Simulation summary

According to LDA, tetragonal Co₄Pt₅Cu (P4/mmm) (+3% biaxial strain in the (001) plane) has a N(E) within ~0.2 eV of EF of 1.146 states/eV per atom, a DOS spin polarization near EF of -59.21 %, a largest atomic spin magnetic moment of 1.890 Bohr magnetons, a magnetocrystalline anisotropy energy (positive for an easy axis) of 0.308 meV atom⁻¹, a uniaxial magnetocrystalline anisotropy constant Ku (positive for easy axis) of 3.810 MJ/m³ and an orbital part of the moment on the most strongly magnetic element of 0.082 Bohr magnetons. At the r²SCAN level, U2PtC2 (I4/mmm) shows a N(E) within ~0.2 eV of EF of 0.822 states/eV per atom, a DOS spin polarization near EF of 49.19 % and a largest atomic spin magnetic moment of 1.326 Bohr magnetons. At the N12-SX level, orthorhombic nickel monosilicide (NiSi) (Pmmn) (+3.38% shear strain between [001] and [010]) shows a N(E) within ~0.2 eV of EF of 0.184 states/eV per atom and a mean Fermi velocity ⟨vF⟩ of 7.977 10⁵ m/s. According to PBEsol, orthorhombic CeRuCr (Imma) (remark: not the ground state; doubtful) has a N(E) within ~0.2 eV of EF of 1.426 states/eV per atom. According to HSE06, hexagonal V₄ZnC₂As (P6̄m2) has a N(E) within ~0.2 eV of EF of 0.362 states/eV per atom, a Hill shear modulus of 133.0 GPa, an aggregate Young's modulus Y (VRH) of 323.0 GPa, a c11 of 370.1 GPa, a c12 of 95.43 GPa and a c13 of 113.8 GPa. At the LDA level, tetragonal Hf₂NbGe₂ (P4/mbm) shows a N(E) within ~0.2 eV of EF of 0.468 states/eV per atom. At the AM05 level, cubic Na₂LiNiH₆ (Fm3̄m) (at 6 GPa) shows a N(E) within ~0.2 eV of EF of 0.254 states/eV per atom. According to mTASK, tetragonal SmAg₂Ge₂ (I4/mmm) (+2% biaxial strain in the (001) plane) has a N(E) within ~0.2 eV of EF of 1.274 states/eV per atom, a DOS spin polarization near EF of 80.07 % and a largest atomic spin magnetic moment of 5.496 Bohr magnetons. According to PBEsol, hexagonal Al₃Y₃AgCuZn (P6̄) has a N(E) within ~0.2 eV of EF of 0.532 states/eV per atom. According to MS1, orthorhombic CrNi₃Se₂S₂ (Cmm2) has a N(E) within ~0.2 eV of EF of 0.941 states/eV per atom. According to vdW-DF2, 1T-titanium(IV) telluride (+1% uniaxial strain along [11-20], other dimensions held) has a N(E) within ~0.2 eV of EF of 0.574 states/eV per atom, a mean Fermi velocity ⟨vF⟩ of 2.378 10⁵ m/s, an E_strain of 0.557 meV atom⁻¹ and a stress along the uniaxial loading direction (positive for tension) of 0.579 GPa. At the r²SCAN level, NbTaGe (I4/mmm) shows a N(E) within ~0.2 eV of EF of 0.511 states/eV per atom. At the PBEsol level, orthorhombic titanium(II) selenide (TiSe) (Pnma) (+1.6% uniaxial strain along [001]) shows a N(E) within ~0.2 eV of EF of 0.555 states/eV per atom, an E_strain of 1.464 meV atom⁻¹ and a stress along the uniaxial loading direction (positive for tension) of 1.766 GPa. At the r2SCAN+rVV10 level, GaBiC (R-3m) (on the lattice of GaBiO) shows a N(E) within ~0.2 eV of EF of 0.481 states/eV per atom. According to v2-sregTM, tetragonal CaLaSe₂ (P4/mmm) (-0.75% biaxial strain in the (001) plane) has a N(E) within ~0.2 eV of EF of 0.345 states/eV per atom and a mean Fermi velocity ⟨vF⟩ of 7.041 10⁵ m/s. At the HSE06 level, W2CoAl3 (R-3m) shows a N(E) within ~0.2 eV of EF of 0.143 states/eV per atom.